Calculated properties

HSE06 run on AsRb₂Tl in Amm2, orthorhombic finished: formation energy = -0.3 eV per atom
MACE-MPA-0 (machine-learned potential) run on Dy₂FeRu₃Si₄ in C222, orthorhombic finished: formation energy = -0.9 eV per atom